DFT results

HSE06 on r2SCAN geometries run on amorphous InGaZnO4 of low density (4.75 g/cm³), Zn atom (bonded to 3 O; 3.67 Å from the defect) at an O vacancy (charge +2; the missing O was bonded to 3 In; nearest metals In at 2.2 Å, In at 2.3 Å, In at 2.6 Å, Ga at 3.3 Å and Zn at 3.7 Å) (remark: such values missed their lab check; a learned potential made the glass; includes a lasting rearrangement of the glass) finished: ⁶⁷Zn quadrupole coupling constant (C_Q) = 52.5 MHz